tetragonal CaPt2GaSi(100) surface [P4/nmm], 6.2 Å slab by DFT-r2SCAN => specific surface energy 1.10 J m⁻²
tetragonal IrPtSn4(101) surface [P4/mmm], 14.8 Å slab by HSEsol (remark: doubtful: it includes the strain energy of another functional's geometry) => specific surface energy 0.88 J m⁻²
rhombohedral Y2Hf2Ir3(10-11) surface [R-3m], 7.8 Å slab by DFT-r2SCAN => specific surface energy 1.93 J m⁻²
monoclinic Pd4AuSn(110) surface [C2/m], 14.2 Å slab by DFT-HSE06 (remark: doubtful: it includes the strain energy of another functional's geometry) => specific surface energy 1.40 J m⁻²
rhombohedral Ga3AlP3Sb(11-20) surface [R3m], 4.0 Å slab by PBEsol+D3(BJ) (remark: doubtful: it includes the strain energy of another functional's geometry) => specific surface energy 0.84 J m⁻²
tetragonal plutonium ditelluride(101) surface [P4/nmm], 7.8 Å slab by DFT-r2SCAN (remark: doubtful: it includes the strain energy of another functional's geometry) => specific surface energy 0.52 J m⁻²
tetragonal ZrTiSn(100) surface [I4/mmm], 7.9 Å slab by DFT (LDA) (remark: doubtful: it includes the strain energy of another functional's geometry) => specific surface energy 2.17 J m⁻²
tetragonal Ti3MoC4(100) surface [I4/mmm], 6.4 Å slab by DFT-PBEsol => specific surface energy 1.68 J m⁻²